compound; space group; method; cell volume per atom [A^3/atom]
Ca6MgTl; R-3m; r2SCAN meta-GGA; 35